We ran LDA on C8H5NiS5 (space group P21) (external pressure of 1.5 GPa) and found that its net spin moment is 0.04 Bohr magnetons per atom.

When palladium diselenide (PdSe2) (space group C2/m) is calculated with PBEsol, the minimum first-shell coordination distance d_min of Se is 2.514 angstrom and the maximum distance from Se to its first-shell neighbors is 2.515 angstrom.

When Sr3HfFeRuO9 (space group P3m1) is calculated with PBEsol, the net spin moment is 0.27 Bohr magnetons per atom.

We ran PET-OMat-S (machine-learned potential) on MgIrNiIn (space group F-43m) and found that its ΔHf is -0.23 eV/atom.

We ran PET-OMat-S (machine-learned potential) on TaMnAu6 (space group C2/m) and found that its bulk modulus is 144 GPa.

We ran LDA on CdInBr3 (space group Pnma) and found that its volume is 27.7 Å3/atom.

When PdTl2F5 (space group P4/mmm) is calculated with r²SCAN, the average DOS within approximately ±0.2 eV of the Fermi level is 0.068 states/eV per atom.

When C4H12Ag2N4O8Pt (space group P21/c) is calculated with HSE06+D3, the lattice parameter along the a axis is 3.692 angstrom, the cell length b is 9.007 angstrom, the lattice parameter c is 20.23 angstrom, the mass per unit volume is 3.304 g cm⁻³, the mean nearest-neighbor separation is 1.208 angstrom and the cell angle beta (conventional cell) is 101.9 degrees.